Simulation summary

DFT (r2SCAN) gives tetragonal Y3Ir2Zn (P4/mmm) a N(E_F) of 0.52 per eV per atom.

r²SCAN+rVV10 predicts that monoclinic C10H4Cl4N2O2 (C2/c) has an average Bader volume of C of 8.1 Å3, an average Bader volume of H of 5.3 Å3, an average Bader volume of O of 13.8 Å3, an average Bader volume of N of 16.3 Å3 and an average Bader volume of Cl of 30.6 Å3.

DFT (r2SCAN) predicts that tetragonal Mg2ZrGa (P4/mmm) has an EFG V_zz (Mg) of 1.65 ×10²¹ V/m², a (V_xx − V_yy)/V_zz at the Mg site of 0.53, an unsigned quadrupole coupling constant (QCC) of Mg of 7.92 MHz, a highest Mg NQR frequency of 2.27 MHz, an EFG V_zz (Zr) of 3.20 ×10²¹ V/m² and a (V_xx − V_yy)/V_zz at the Zr site of 0.00.

DFT (r2SCAN) predicts that orthorhombic La5RuGe2 (Pbam) has a shear modulus G of 24.5 GPa, a modulus of elasticity of 63.8 GPa, a Poisson's ratio ν of 0.30, a density of 6.76 g/cc, a K of 52.0 GPa and a universal anisotropy factor A_U of 0.27.

DFT (r2SCAN) gives orthorhombic BiCdVO5 (Pna21) a CBM effective mass of 2.80 m_0.

r²SCAN+rVV10 gives tetragonal Rb2TlBr5 (I4mm) a shortest Tl–Br bond length of 2.59 Å and a shortest Rb–Br bond length of 3.66 Å.

DFT (r2SCAN) gives Ca4Mg3Al (P4/mmm) a lightness in the CIE L*a*b* color space of 82, a CIELAB a* of -2, a colour coordinate b* of 3 and a C*_ab of 4.

hybrid DFT (HSE06) gives tetragonal VP (I41md) a calculated energy band gap of 0.00 eV.

r²SCAN+rVV10 predicts that rhombohedral NpHAt2 (R3m) has a magnitude of m_s(Np) with SOC of 3.31 Bohr magnetons.

r²SCAN+rVV10 shifted to the HSE06 gap gives orthorhombic RbCuZnSe2 (Cmme) a direct optical absorption onset E_onset at 1 μm⁻¹ of 3.34 eV, a calculated absorption threshold measured from the band-gap energy of 0.40 eV, a direct optical absorption onset E_onset at 10 μm⁻¹ of 3.75 eV, an α_direct at λ = 589 nm of 0.00 per μm and an ideal solar conversion efficiency of a 0.5 micron thick PV cell without phonon-assisted absorption of 2.1 %.

DFT (r2SCAN) predicts that orthorhombic Y4CSe3 (Cmmm) has an optical reflectivity R at 450 nm of 22 %, an optical reflectivity R at 550 nm of 24 %, an optical reflectivity R at 633 nm of 24 % and an optical reflectivity R at 650 nm of 25 %.

DFT (r2SCAN) predicts that tetragonal ScCo2RhB (P4/mmm) (remark: metallic, and in good metals electrons carry most of the heat) has a bulk/shear modulus ratio of 1.92, a longitudinal wave velocity of 6.28 km s⁻¹, a transverse sound velocity of 3.48 km s⁻¹, an average elastic wave velocity v_m of 3.88 km s⁻¹, a θ_Debye of 500 K and a κ_L,min of 1.4 W m-1 K-1.

DFT (r2SCAN) gives Hf6RhSe2 (P-62m) an ε_2^inter(3 eV) of 15 and an ε_2^inter(5 eV) of 11.

DFT (r2SCAN) predicts that WMnIr2 (I4/mmm) has an EFG V_zz (Mn) of 1.51 ×10²¹ V/m², a (V_xx − V_yy)/V_zz at the Mn site of 0.00, an unsigned quadrupole coupling constant (QCC) of Mn of 12.0 MHz and a highest Mn NQR frequency of 3.61 MHz.

DFT (r2SCAN) predicts that V6CoGa (Pm-3) has an unscreened Drude plasma energy of 3.12 eV, a lowest volume plasmon energy E_p of 20.16 eV, a plasmonic quality factor −ε_1/ε_2 at 633 nm of 0.32, an α_s (opaque sample) of 32 %, a luminous transmittance T_lum for a 10 nm thin film of 14 % and an average interband ε₂ between 800 and 2500 nm of 65.

DFT (r2SCAN) predicts that tetragonal Na2CaEuF8 (I-4m2) has a number of electrons in occupied 5d states per Eu atom of 1.0, an occupied Eu 5d band centre relative to the VBM of -2.46 eV, a number of electrons in occupied 4f states per Eu atom of 5.9, an occupied Eu 4f band centre relative to the VBM of -1.60 eV, a number of electrons in occupied 2p states per F atom of 5.6 and an occupied F 2p band centre relative to the VBM of -1.46 eV.

DFT (r2SCAN) predicts that TbMn6Ge6 (P6/mmm) has an elastic stiffness constant C11 of 263 GPa, an elastic stiffness constant C12 of 64.7 GPa, an elastic stiffness constant C13 of 56.3 GPa, an elastic stiffness constant C33 of 318 GPa and an elastic stiffness constant C44 of 83.0 GPa.

DFT (r2SCAN) predicts that tetragonal LaScP (P4/nmm) has a net magnetization of 0.32 μ_B/atom.

r²SCAN+U+rVV10 gives trigonal Rb2LiCrBr6 (P-3m1) a volume per atom of 29.0 Å3/atom.

DFT (r2SCAN) gives orthorhombic CoPt6Ge (Fmmm) a maximum integrated spin magnetization within an atomic sphere of 2.09 Bohr magnetons.

DFT (r2SCAN) predicts that monoclinic Ti4Nb2C3P3 (C2/c) has an EFG V_zz (Nb) of -0.61 ×10²¹ V/m², a (V_xx − V_yy)/V_zz at the Nb site of 0.70, an unsigned quadrupole coupling constant (QCC) of Nb of 4.73 MHz and a highest Nb NQR frequency of 0.756 MHz.

DFT (r2SCAN) gives trigonal Cs2RhAgH6 (P-3m1) an EFG V_zz (Ag) of -20.9 ×10²¹ V/m², a (V_xx − V_yy)/V_zz at the Ag site of 0.00, an EFG V_zz (H) of 0.99 ×10²¹ V/m², a (V_xx − V_yy)/V_zz at the H site of 0.07, an unsigned quadrupole coupling constant (QCC) of H of 0.068 MHz and a highest H NQR frequency of 0.052 MHz.

DFT (r2SCAN) gives orthorhombic BaZnSi (Pmmm) an optical reflectivity R at 450 nm of 40 %, an optical reflectivity R at 550 nm of 34 %, an optical reflectivity R at 633 nm of 36 % and an optical reflectivity R at 650 nm of 37 %.

DFT (r2SCAN) predicts that Zr2AlSi3 (Amm2) has an average Bader charge of Zr of 1.33 e, an average Bader charge of Al of 0.83 e and an average Bader charge of Si of -1.16 e.